DFT results

Ag₄Al intermetallic [I4/m, #87], (110) face, 9.0 Å film by r2SCAN+D4 -> surface energy 1.38 J/m2